Computed values

We ran PBEsol ΔSCF on r2SCAN+rVV10 geometries on a Hf atom (in C7H11HfN; bonded to N and 5 C, and to 4 O of the surface) of the adsorbed product of the step O-H* + O-Hf(C5H5)(NMe2)2* → (O)2Hf(C5H5)(NMe2)* + HNMe2 (earlier: HfCp(NMe2)3 binds at O-H and loses NMe2 as HNMe2) on hydroxylated monoclinic HfO2(-111), with 2.3 terminal OH and 2.3 bridging OH per nm² (coverage 0.76 per nm²) (remark: its lab check passed, but had no case like this; the product may have lower forms; less sure for a transition metal in a compound) and found that its EB(Hf 4f7/2) − EB(substrate Hf 4f7/2) is -0.43 eV.